Calculated properties

## strontium ruthenium iridium silicide (SrRuIrSi₂) (I4̄m2)
HSE results
remark: doubtful: it includes the strain energy of another functional's geometry
ΔEf: -0.91 eV atom⁻¹

## ordered Cd₀.₂₅Zn₀.₇₅Se (Pm)
HSE results
remark: doubtful: it includes the strain energy of another functional's geometry
ΔEf: -0.82 eV atom⁻¹

## lanthanum lutetium oxide (La₄Lu₂O₉) (P3m1)
rev-vdW-DF2 results
remark: doubtful: it includes the strain energy of another functional's geometry
ΔEf: -3.63 eV atom⁻¹

## Rb-Zn-Bi compound RbZnBi (P6̄m2)
PET-OMat-S (machine-learned potential) results
ΔEf: -0.24 eV atom⁻¹

## gadolinium aluminum oxide (GdAlO₃) (R3̄c)
MACE-MPA-0 (machine-learned potential) results
ΔEf: -3.42 eV atom⁻¹
lab value: GdAlO3 (perovskite, Pnma): formation enthalpy -1785 kJ/mol (298 K)

## HfTaW (Imma)
r2SCAN+SOC results
ΔEf: -0.06 eV atom⁻¹

## Ru-Pt compound RuPt (P4/nmm)
MS-PBEl results
ΔEf: -0.05 eV atom⁻¹

## lead mercury selenide (Pb₆HgSe₇) (I4/mmm)
SevenNet-0 (machine-learned potential) results
ΔEf: -0.49 eV atom⁻¹

## Cd₃Se₂Te (P3m1)
HSE results
ΔEf: -0.68 eV atom⁻¹

## VNO (I4₁md)
rev-vdW-DF2 results
ΔEf: -1.48 eV atom⁻¹

## Y2PtAg (Fm-3m)
WC results
ΔEf: -0.79 eV atom⁻¹

## Ta-Ag-Pd compound Ta₂AgPd₃ (Pm)
SevenNet-0 (machine-learned potential) results
ΔEf: -0.24 eV atom⁻¹

## lanthanum gallium oxide (La₃GaO) (Pm3̄m)
SevenNet-l3i5 (machine-learned potential) results
ΔEf: -1.43 eV atom⁻¹

## Ge₉C₅ (R3m)
PET-OMAD-S (machine-learned potential) results
ΔEf: 0.43 eV atom⁻¹

## MgGe₂S₂Se (Immm)
SevenNet-l3i5 (machine-learned potential) results
ΔEf: -0.55 eV atom⁻¹

## Nb2Ti3Mn (R-3m)
SevenNet-l3i5 (machine-learned potential) results
remark: doubtful: it relaxed to a cell whose proportions differ from the given one's by over 8%
ΔEf: -0.05 eV atom⁻¹

## HfZrCTe (P6₃mc)
HSE results
remark: doubtful: it includes the strain energy of another functional's geometry
ΔEf: -1.03 eV atom⁻¹

## In₃Al₂Sb₃As₂ (R3m)
r²SCAN results
ΔEf: -0.29 eV atom⁻¹

## tin oxide (SnO₂) (Pnma)
optB88-vdW results
remark: doubtful: it includes the strain energy of another functional's geometry
ΔEf: -1.78 eV atom⁻¹
lab value: SnO2 (rutile, P42/mnm): formation enthalpy -138.8 kcal/mol

## cesium calcium lanthanum iodide (CsCaLaI₆) (P312)
WC results
remark: doubtful: it includes the strain energy of another functional's geometry
ΔEf: -1.76 eV atom⁻¹

## BaPbC₄N₄S₄ (C2)
DFT-LDA results
remark: doubtful: it includes the strain energy of another functional's geometry
ΔEf: -0.19 eV atom⁻¹

## Mo-Au-Al compound MoAuAl (I4mm)
HSE results
remark: doubtful: it includes the strain energy of another functional's geometry
ΔEf: -0.05 eV atom⁻¹

## Mg6Ir2Cu (P-3m1)
PET-OMAD-S (machine-learned potential) results
ΔEf: -0.21 eV atom⁻¹

## AgCu₂SbTe₄ (I4̄2m)
DFT-LDA results
remark: doubtful: it includes the strain energy of another functional's geometry
ΔEf: 0.02 eV atom⁻¹

## Ag₆TeSe₆ (R3̄m)
GGA-PBEsol results
ΔEf: 0.04 eV atom⁻¹

## yttrium palladium phosphide (YPdP) (F4̄3m)
GGA-PBEsol results
ΔEf: -1.08 eV atom⁻¹

## beryllium mercury zinc sulfide (Be₃Hg₂ZnS₆) (P3m1)
MS0 results
ΔEf: -0.67 eV atom⁻¹

## Ba2CuAl2 (R-3m)
MACE-MPA-0 (machine-learned potential) results
ΔEf: -0.18 eV atom⁻¹

## Co-Ni-Al-In compound Co₄Ni₂AlIn₅ (I4/mmm)
MACE-MPA-0 (machine-learned potential) results
ΔEf: -0.03 eV atom⁻¹

## InAl₃Sb₂As₂ (Cm)
SOGGA results
remark: doubtful: it includes the strain energy of another functional's geometry
ΔEf: -0.11 eV atom⁻¹

## CdHe₂HfF₆ (Fm3̄m)
SevenNet-l3i5 (machine-learned potential) results
ΔEf: -2.58 eV atom⁻¹

## indium gallium aluminum nitride (InGaAl₄N₆) (Cm)
PET-OMat-S (machine-learned potential) results
ΔEf: -1.01 eV atom⁻¹